GGA-PBEsol gives GaAlN2 [P3m1] (remark: without LO-TO splitting) a top optical phonon of 700 cm-1.
GGA-PBE predicts that TiN [Fm-3m] (on the lattice of VN) has a bulk modulus of 406 GPa. In experiments on unstrained TiN (cubic, Fm-3m), the bulk modulus is 325 GPa.
GGA-PBEsol predicts that PbFe2TiO6 [R3] has a volume of 11.3 Å³/atom.
PBE+D3(BJ) gives V2WMoS8 [P-6m2] (-1% [1-100] uniaxial strain) a volume of 16.8 Å³/atom.